Q: What does Boltzmann transport at a constant relaxation time (r2SCAN's bands fitted to HSE06's, with spin-orbit coupling) give for BaSr2AlO4F (I4/mcm) (temperature: 600, bands: hse06, doping: 19)?
A: The thermopower at n = 10¹⁹ cm⁻³ and T = 600 K within the constant scattering time approximation is -406 μV K⁻¹, the electron conductivity effective mass at 600 K and a carrier concentration of 10¹⁹ cm⁻³ is 0.68 mₑ, the n-type complexity factor N$_v$*K* at 600 K and n = 10¹⁹ cm⁻³ is 2.3, the power factor S²σ at optimal electron doping at 600 K for a relaxation time of 10 fs is 28.8 μW/(cm K²), the best-axis power factor S²σ at optimal electron doping at 600 K for a relaxation time of 10 fs is 40.4 μW/(cm K²) and the n-type PF_best/PF_worst at 600 K and the optimal doping for the best axis is 1.8.